Calculated properties

formula; symmetry; functional; result
Co₃OF₅; Pmn2₁, orthorhombic; r²SCAN+U; "electron density-of-states effective mass 18 m_e; effective conduction band density of states (300 K) 1.8e+21 cm⁻³; energy separation to the next conduction band of the same spin 0.21 eV; hole effective mass 19 m_e; hole DOS effective mass 16 m_e; NV (300 K) 1.5e+21 cm⁻³"
LuHS; P-6m2, hexagonal; DFT (r2SCAN); "electron density-of-states effective mass 0.32 m_e; effective conduction band density of states (300 K) 4.4e+18 cm⁻³; energy separation between the two lowest conduction bands 2.23 eV; hole effective mass 0.23 m_e; hole DOS effective mass 0.30 m_e; NV (300 K) 4e+18 cm⁻³"